Formula	Space group	Case	Functional	Result
Ti3Co3SiGe2	P-62m	-	DFT (PBE)	lattice parameter a 6.167 angstrom; c-axis lattice parameter 3.683 angstrom; ρ_calc 6.759 g/cm³; mean nearest-neighbour distance 2.448 angstrom
ordered PtS0.2Se1.2Te0.6	P3m1	biaxially strained by -0.5% in the (0001) plane	r2SCAN+D3(BJ)	lattice parameter a 3.789 angstrom; ρ_calc 9.410 g/cm³; mean nearest-neighbour distance 2.551 angstrom; min. Pt–1NN distance 2.463 angstrom; longest Pt bond length in the first coordination shell 2.655 angstrom; lattice strain Δd/d0 of the (0001) planes 1.369 %
ordered In0.25Ga0.25Al0.5N	Pmm2	-	DFT (PBEsol)	lattice parameter a 3.214 angstrom; b-axis lattice constant 6.469 angstrom; c-axis lattice parameter 4.541 angstrom; ρ_calc 5.180 g/cm³; mean nearest-neighbour distance 1.938 angstrom
TaNb3As2Bi2	Pmm2	-	DFT (PBEsol)	lattice parameter a 3.581 angstrom; b-axis lattice constant 3.593 angstrom; c-axis lattice parameter 12.30 angstrom; ρ_calc 10.78 g/cm³; mean nearest-neighbour distance 2.689 angstrom; min. Nb–1NN distance 2.632 angstrom